Computed values

Sr2CrPbO6 (space group Fm-3m) was studied in PBEsol, where its density of states within about 0.2 eV of the Fermi level equals 0.512 states/eV per atom, its spin polarisation near the Fermi level equals 99.44 % and its largest spin moment on one atom equals 1.879 μB.
Ta2CAl (space group R-3m) was studied in PBEsol, where its density of states within about 0.2 eV of the Fermi level equals 0.647 states/eV per atom and its mean Fermi velocity equals 4.065 10⁵ m/s.
Co2CuIn (space group P3m1) (fixed Co2CuAl cell) was studied in LAK, where its density of states within about 0.2 eV of the Fermi level equals 0.434 states/eV per atom and its largest spin moment on one atom equals 2.002 μB.
Within LDA, Ti5C3Si2 (space group C2/m) (under an applied pressure of 3 GPa) is found to have a density of states within about 0.2 eV of the Fermi level of 0.287 states/eV per atom.
Within PW91, LaCo3Pb2 (space group P6/mmm) (at 3 GPa) (remark: doubtful) is found to have a density of states within about 0.2 eV of the Fermi level of 0.602 states/eV per atom.
ordered NbW0.5Mo0.5 (space group Pmm2) (+1% equibiaxial strain in (001)) was studied in PBE, where its density of states within about 0.2 eV of the Fermi level equals 0.645 states/eV per atom, its energy relative to the unstrained cell equals 3.067 meV/atom and its mean in-plane stress, positive in tension equals 3.078 GPa.
Mn2FePt (space group P4/mmm) was studied in PBE+rVV10L, where its density of states within about 0.2 eV of the Fermi level equals 0.885 states/eV per atom, its spin polarisation near the Fermi level equals 51.45 % and its largest spin moment on one atom equals 3.674 μB.
Within PBE, LaAuCdCu (space group F-43m) is found to have a density of states within about 0.2 eV of the Fermi level of 0.876 states/eV per atom and a mean Fermi velocity of 4.583 10⁵ m/s.
Na2CoNiO4 (space group P-3m1) (+0.8% equibiaxial strain in (0001)) was studied in PBEsol, where its density of states within about 0.2 eV of the Fermi level equals 0.365 states/eV per atom, its spin polarisation near the Fermi level equals 77.77 %, its largest spin moment on one atom equals 0.735 μB, its energy relative to the unstrained cell equals 1.077 meV/atom and its mean in-plane stress, positive in tension equals 2.601 GPa.
Within AM05, RuZr2N3 (space group P-3m1) is found to have a density of states within about 0.2 eV of the Fermi level of 0.345 states/eV per atom.
InBNSb (space group P3m1) was studied in LDA (VWN), where its density of states within about 0.2 eV of the Fermi level equals 0.135 states/eV per atom.
Within MS2, CoCuAl2 (space group P4/mmm) is found to have a density of states within about 0.2 eV of the Fermi level of 0.317 states/eV per atom, a mean Fermi velocity of 6.669 10⁵ m/s, a spin polarisation near the Fermi level of -10.35 % and a largest spin moment on one atom of 0.763 μB.
Hf4N3 (space group I4/mmm) was studied in PBEsol, where its density of states within about 0.2 eV of the Fermi level equals 0.426 states/eV per atom.
CaCuO2 (space group P4/mmm) was studied in PBE, where its density of states within about 0.2 eV of the Fermi level equals 0.184 states/eV per atom, its mean Fermi velocity equals 6.495 10⁵ m/s, its shear modulus (Hill average) equals 62.13 GPa, its Young's modulus (Hill average) equals 159.0 GPa, its elastic constant C11 equals 287.4 GPa and its elastic constant C12 equals 146.7 GPa.
Within r²SCAN, AgCuAl (space group Imm2) (under uniaxial strain of +3% in the [001] direction) is found to have a density of states within about 0.2 eV of the Fermi level of 0.228 states/eV per atom and a mean Fermi velocity of 11.50 10⁵ m/s.
CrMnB8 (space group P2/m) was studied in WC, where its density of states within about 0.2 eV of the Fermi level equals 0.208 states/eV per atom, its spin polarisation near the Fermi level equals 33.42 % and its largest spin moment on one atom equals 0.549 μB.
Within LAK, Ag2AuSn (space group F-43m) is found to have a density of states within about 0.2 eV of the Fermi level of 0.237 states/eV per atom and a mean Fermi velocity of 10.35 10⁵ m/s.
Fe3GeS4O (space group P-6m2) (+2.4% biaxial (0001) strain at constant perpendicular cell length) was studied in PBE, where its density of states within about 0.2 eV of the Fermi level equals 0.924 states/eV per atom, its spin polarisation near the Fermi level equals -62.00 %, its largest spin moment on one atom equals 3.408 μB, its energy relative to the unstrained cell equals 7.175 meV/atom and its mean in-plane stress, positive in tension equals 3.223 GPa.
Within LDA, ordered NbS0.5Se1.5 (space group P3m1) is found to have a density of states within about 0.2 eV of the Fermi level of 0.922 states/eV per atom.
NbGeSiO6 (space group P2) was studied in PBEsol, where its density of states within about 0.2 eV of the Fermi level equals 0.251 states/eV per atom.
AlCu (space group P-6m2) was studied in LDA, where its density of states within about 0.2 eV of the Fermi level equals 0.241 states/eV per atom and its mean Fermi velocity equals 8.183 10⁵ m/s.
Within revPBE+SOC, TaMo3N4 (space group C2/m) is found to have a density of states within about 0.2 eV of the Fermi level of 0.468 states/eV per atom.
Within r²SCAN, Li2AlGa2As (space group P3m1) (+3% equibiaxial strain in (10-10)) is found to have a density of states within about 0.2 eV of the Fermi level of 0.168 states/eV per atom.
Bi (space group Im-3m) was studied in PBEsol, where its density of states within about 0.2 eV of the Fermi level equals 0.643 states/eV per atom and its mean Fermi velocity equals 13.83 10⁵ m/s.
ordered In0.75Ga0.25Se (space group Cmmm) was studied in r²SCAN+rVV10, where its density of states within about 0.2 eV of the Fermi level equals 0.360 states/eV per atom.
Within LDA, L12 Fe3Pt (space group Pm-3m) is found to have a density of states within about 0.2 eV of the Fermi level of 1.466 states/eV per atom, a mean Fermi velocity of 3.713 10⁵ m/s, a largest spin moment on one atom of 0.000 μB and a spin polarisation near the Fermi level of 7.34 %. Experimentally, Fe3Pt (Pm-3m) has an ordered moment of 2.7 μB (Cu3Au type, for Fe, 4.2 K, atomically ordered).
Within rev-vdW-DF2, SnMoSe4 (space group P-3m1) (remark: doubtful) is found to have a density of states within about 0.2 eV of the Fermi level of 0.296 states/eV per atom.
LiBe2PbGe (space group P4/nmm) was studied in PBE (remark: doubtful), where its density of states within about 0.2 eV of the Fermi level equals 0.187 states/eV per atom.
antiperovskite La3AlC was studied in LAK, where its density of states within about 0.2 eV of the Fermi level equals 0.527 states/eV per atom.
Within LDA, SrCu2Sb2 (space group P4/nmm) (+1% equibiaxial strain in (001)) is found to have a density of states within about 0.2 eV of the Fermi level of 0.320 states/eV per atom.
Within PBE, Ni4MnCu3 (space group I4/mmm) (+1.5% biaxial (001) strain at constant perpendicular cell length) (remark: doubtful) is found to have a density of states within about 0.2 eV of the Fermi level of 0.960 states/eV per atom and a spin polarisation near the Fermi level of -33.77 %.
TiCrN2 (space group P4/mmm) was studied in PBE, where its density of states within about 0.2 eV of the Fermi level equals 0.343 states/eV per atom, its mean Fermi velocity equals 5.406 10⁵ m/s, its spin polarisation near the Fermi level equals -14.21 % and its largest spin moment on one atom equals 2.312 μB.